First-principles data

AM05 predicts that Zr3AlS [Cmcm] has a DOS near E_F (about ±0.4 eV) of 0.698 states/eV per atom.
MS-PBEl predicts that a neutral Ta vacancy (next to 2 As and 4 P) in Ta2Nb4As3P3 [Cm] (36-atom cell) has a DOS near E_F (about ±0.4 eV) of 0.388 states/eV per atom.
HSE06 hybrid DFT predicts that Ru2ZnAl3 [P4/mmm] has a DOS near E_F (about ±0.4 eV) of 0.199 states/eV per atom.
r²SCAN+D3(BJ)-ATM predicts that a neutral Ba vacancy in BaMg3Ga2 [P-1] (36-atom cell) has a DOS near E_F (about ±0.4 eV) of 0.476 states/eV per atom.
HSE12s gives Br_Se (site 1 of 3) in ordered Sc2S0.5Se2.5 [C2/m] (substitution level 1/15) a DOS near E_F (about ±0.4 eV) of 0.066 states/eV per atom.
DFT-LDA gives YAuSi [P6_3/mmc] a DOS near E_F (about ±0.4 eV) of 0.474 states/eV per atom.
DFT-LDA gives Ta3Ti3In2 [I4mm] a DOS near E_F (about ±0.4 eV) of 1.039 states/eV per atom.
r2SCAN meta-GGA gives Hf substituting for Ti (15-fold site) in Ti5Sn3 [P63/mcm] (1 in 20) a DOS near E_F (about ±0.4 eV) of 0.820 states/eV per atom.
r2SCAN meta-GGA predicts that Pb_Mo in MoPt2 [Cmcm] (substitution level 1/12) has a DOS near E_F (about ±0.4 eV) of 0.574 states/eV per atom.
HSE06 hybrid DFT predicts that Ta2WMoC4 [P3m1] has a DOS near E_F (about ±0.4 eV) of 0.371 states/eV per atom.
GGA-PBEsol predicts that neutral O_i in PtNi2Cu3 [Cm] (supercell size: 36 atoms) has a DOS near E_F (about ±0.4 eV) of 1.062 states/eV per atom.
r2SCAN meta-GGA gives Pb substituting for Mn in L12 MnNi3 [Pm-3m] (1 in 8) a DOS near E_F (about ±0.4 eV) of 0.605 states/eV per atom, a spin polarisation of the electronic states near the Fermi level of -32.68 %, a net spin magnetic moment per cell of 39.57 μB and a highest spin moment of any atom of 3.678 μB.
r²SCAN+D3(BJ)-ATM gives Ta5Mo [C2/m] a DOS near E_F (about ±0.4 eV) of 1.047 states/eV per atom.
vdW-DF2 gives Al_V in alpha-Sr2VO4 (substitution level 1/5) a DOS near E_F (about ±0.4 eV) of 0.234 states/eV per atom, a spin polarisation of the electronic states near the Fermi level of 68.77 %, a net spin magnetic moment per cell of 2.712 μB and a highest spin moment of any atom of 0.623 μB.
SOGGA predicts that Rh substituting for Ti (3-fold site) in TiO [P-62m] (1 in 18) has a DOS near E_F (about ±0.4 eV) of 0.273 states/eV per atom.
HSE06 hybrid DFT gives Mo substituting for W (3-fold site) in Nb2WAlC2 [P3m1] (1 in 8) (remark: doubtful: the cells may differ in a second way, such as a distortion that only some of them made, so their differences needn't come from the stated change) a DOS near E_F (about ±0.4 eV) of 0.321 states/eV per atom.
r²SCAN+rVV10 predicts that L12 PdCu3 [Pm-3m] has a DOS near E_F (about ±0.4 eV) of 0.353 states/eV per atom.
r2SCAN meta-GGA gives Pt substituting for Pd (12-fold site) in SrPd6Si4 [P-6m2] (1 in 18) a DOS near E_F (about ±0.4 eV) of 0.353 states/eV per atom.
r²SCAN+rVV10 gives neutral V_Sc in Sc2GeTe [R-3m] (supercell size: 28 atoms) a DOS near E_F (about ±0.4 eV) of 0.327 states/eV per atom.
DFT-LDA predicts that Zr3TaTe8 [R-3m] has a DOS near E_F (about ±0.4 eV) of 0.456 states/eV per atom.
HSE06 hybrid DFT gives neutral V_Pt in Y2PtNiC [P4/mmm] (supercell size: 30 atoms) a DOS near E_F (about ±0.4 eV) of 0.399 states/eV per atom.
HSEsol gives LaPd4Ga [Cmmm] a DOS near E_F (about ±0.4 eV) of 0.261 states/eV per atom.
DFT-LDA predicts that B_Te in Hf3Te2 [I4/mmm] (25% B substitution) has a DOS near E_F (about ±0.4 eV) of 0.602 states/eV per atom.
r²SCAN+rVV10 predicts that neutral V_Hf (14-fold site) in Hf3Rh4In [R-3m] (supercell size: 32 atoms) has a DOS near E_F (about ±0.4 eV) of 0.627 states/eV per atom.